Task: estimate the HSE06 result for K3Ta(O2)4 in I-42m.
Answer: net magnetic moment μ 0.00 μB/atom

Task: estimate the r²SCAN result for N3 Sc2 Ti2 in C2/m.
Answer: net magnetic moment μ 0.16 μB/atom

Task: estimate the HSE06 result for O4 Sn1 Ti1 in P-42_1m.
Answer: net magnetic moment μ 0.00 μB/atom

Q: What does r²SCAN+rVV10 give for In7AlSb8 in F-43m?
A: The net magnetic moment μ is 0.00 μB/atom.

Q: What does r²SCAN give for Th4Rh12Ga in Im-3m?
A: The net magnetic moment μ is 0.00 μB/atom.

Q: What does r²SCAN give for Ni1 Sc2 Si1 in Amm2?
A: The net magnetic moment μ is 0.00 μB/atom.

Task: estimate the r²SCAN result for Sr3CrS5 in P63/mcm.
Answer: net magnetic moment μ 0.00 μB/atom

Q: What does r²SCAN+rVV10 give for sodium antimony disulfide (NaSbS2) in C2/m?
A: The net magnetic moment μ is 0.00 μB/atom.

Q: What does r²SCAN+rVV10 give for C4 Nb4 Ta1 in C2/m?
A: The net magnetic moment μ is 0.00 μB/atom.

Q: What does HSE06+D3 give for ordered In0.75Al1.25O3 in Ia-3d?
A: The net magnetic moment μ is 0.00 μB/atom.

Q: What does r²SCAN give for TbFe4Si2 in Pnnm (remark: 4f moments left out)?
A: The net magnetic moment μ is 1.31 μB/atom.

Q: What does optB86b-vdW give for Ga1 Ge2 Y2 in Immm?
A: The net magnetic moment μ is 0.00 μB/atom.

Task: estimate the r²SCAN+rVV10 result for Na1 S3 Tl1 in Cmc2_1.
Answer: net magnetic moment μ 0.00 μB/atom

Q: What does r²SCAN give for K2 Mg3 S4 in P2/c?
A: The net magnetic moment μ is 0.00 μB/atom.

Task: estimate the r²SCAN result for quaternary Heusler VFeCoAl in F-43m.
Answer: net magnetic moment μ 0.00 μB/atom

Q: What does r²SCAN+rVV10 give for I7 In1 in P-1?
A: The net magnetic moment μ is 0.00 μB/atom.

Q: What does r²SCANh give for La3SbO3 in C2/m?
A: The net magnetic moment μ is 0.00 μB/atom.

Task: estimate the r²SCAN result for Er4 Ge6 Rh7 in Im-3m (remark: 4f moments left out).
Answer: net magnetic moment μ 0.00 μB/atom

Q: What does r²SCAN give for Sb4 Si1 Sn1 Zn2 in I-4?
A: The net magnetic moment μ is 0.00 μB/atom.

Q: What does HSE06 give for gamma-C2S?
A: The net magnetic moment μ is 0.00 μB/atom.

Task: estimate the HSE06 result for Ba2 O5 Sc2 in Ima2.
Answer: net magnetic moment μ 0.00 μB/atom

Task: estimate the r²SCAN result for barium squarate (BaC4O4) in I4/mcm.
Answer: net magnetic moment μ 0.00 μB/atom

Q: What does r²SCAN+rVV10 give for Cu2 O7 Sr4 in Cmmm?
A: The net magnetic moment μ is 0.00 μB/atom.

Task: estimate the r²SCAN result for Ag1 Cu1 Sr6 in P-31c.
Answer: net magnetic moment μ 0.00 μB/atom

Task: estimate the r²SCAN+rVV10 result for copper indium selenophosphate (CuInP2Se6) in R-3.
Answer: net magnetic moment μ 0.00 μB/atom

Task: estimate the r²SCAN+rVV10 result for Cl1 S1 V1 in C2/m.
Answer: net magnetic moment μ 0.67 μB/atom

Q: What does r²SCAN give for As1 Pt1 Tm1 in P6_3/mmc (remark: 4f moments left out)?
A: The net magnetic moment μ is 0.00 μB/atom.

Q: What does r²SCAN+rVV10 give for Bi2MnS4 in C2/m?
A: The net magnetic moment μ is 0.00 μB/atom.

Task: estimate the r²SCAN result for Ir5 La8 Ni1 in I-4.
Answer: net magnetic moment μ 0.00 μB/atom

Task: estimate the r²SCAN result for Ni1 Tl1 Tm4 in F-43m (remark: 4f moments left out).
Answer: net magnetic moment μ 0.00 μB/atom

Task: estimate the r²SCAN result for Cu1 Ga1 Mn1 Zn1 in Pmmm.
Answer: net magnetic moment μ 0.00 μB/atom

Task: estimate the r²SCAN+rVV10 result for In1 Ni4 Sb1 in Cmcm.
Answer: net magnetic moment μ 0.00 μB/atom